First-principles data

When the aqueous reaction H3PO4 + H8O12Si4 (SMILES O[Si]1(O)O[Si](O)(O)O[Si](O)(O)O[Si](O)(O)O1) → Si(OH)2(OP(O)(OH)2)(OSi(OH)2(OSi(OH)2(OSi(OH)3))) (1 mol dm⁻³ in pure water, undissociated forms, no explicit solvent) is calculated with ωB97M-V/SMD//B3LYP-D4 (remark: checked against only a few measurements), the Gibbs energy of reaction at 25 °C is 1.4 kJ/mol and the electronic energy of reaction is -60.6 kJ/mol.
We ran r²SCAN-D4/SMD//B3LYP-D4 on the aqueous reaction SiH2F(GeH3) + H2O → SiH2F(OH) + GeH4 (undissociated molecules at 1 mol/L in pure water, no explicit solvent) (remark: checked against only a few measurements) and found that its Gibbs energy of reaction at 25 °C is -101.1 kJ/mol.
We ran DLPNO-CCSD(T)/CBS//B3LYP-D4 plus ωB97M-V/SMD solvation on H2O + GeH(GeH3)(SiH3)2 → GeH(OH)(GeH3)(SiH3) + SiH4 (in water) (1 mol dm⁻³ in pure water, undissociated forms, no explicit solvent) (remark: checked against only a few measurements) and found that its Gibbs energy of reaction at 25 °C is 11.7 kJ/mol.
When H2O2 + SiH3(GeH3) → H2O + GeH2(OH)(SiH3) (in water) (1 mol dm⁻³ in pure water, undissociated forms, no explicit solvent) is calculated with r²SCAN-D4/SMD//B3LYP-D4 (remark: checked against only a few measurements), the Gibbs energy of reaction at 25 °C is -346.3 kJ/mol.